First-principles data

[PBEsol on HSE06 geometries] diamond-cubic germanium (Fd-3m, No. 227), substitutional Co dopant, at the measured lattice, charge 0, spin 1/2, about C3v symmetry, nucleus: Co with 4 Ge at 2.35 to 2.38 Å, part of the defect and with the most spin (remark: transition-metal guests' couplings missed their lab check; another electronic state than HSE06's; may be spin-contaminated; the orbital term is left out, and may be large): isotropic hyperfine coupling constant of ⁵⁹Co = -45.8 MHz, anisotropic ⁵⁹Co hyperfine parameter b (A∥ = a + 2b) = 76.4 MHz